First-principles data

B2GP-PLYP-D3(BJ)//ωB97X-D3(BJ) run on gas-phase dissociative ionization e⁻ + SiMe(NCO) → Si(NCO) + CH3⁺ + 2 e⁻ (remark: not checked against measurements) finished: thermochemical threshold Eth(0 K) = 12.81 eV
transition-state theory on optB88-vdW//r2SCAN+rVV10 (no better than guessing on published processes) run on pristine Mo(110) against a methylated amorphous SiO2 model of SiOCH bearing 2.8 Si-CH3 and 1.4 OH groups per nm², initial uptake of bis(ethylbenzene)molybdenum with no inhibitor, precursor at 10 Pa (remark: r2SCAN+rVV10 missed its lab check on sticking probabilities; first steps on ideal surfaces, not a film's selectivity; one patch of a glass that a learned potential made; the limits are for a further step that takes 1 s or no time; the slab may have a lower form; this approach missed its lab check on selectivity; uptake on Mo(110) may be too high; uptake on SiOCH may be too low) finished: lower limit of log10 r_uptake(Mo(110)) − log10 r_uptake(SiOCH) at 250 °C = 8.7, lower limit of log10 r_uptake(Mo(110)) − log10 r_uptake(SiOCH) at 350 °C = 8.1, upper limit of log10(R_Mo(110)/R_SiOCH) for uptake at 250 °C = 12.1, upper limit of log10(R_Mo(110)/R_SiOCH) for uptake at 350 °C = 13.2